DFT results

| Crystal | Space group | Method | Remark | Result |
|---|---|---|---|---|
| Bi3SbTe6 | C2/m | PBEsol+D3 | doubtful: it includes the strain energy of another functional's geometry | formation energy -0.21 eV/atom |
| Au$_{3}$BaGa$_{4}$ | P4/mmm, No. 123 | r2SCAN | - | density of states within about 0.2 eV of the Fermi level 0.402 states/eV per atom |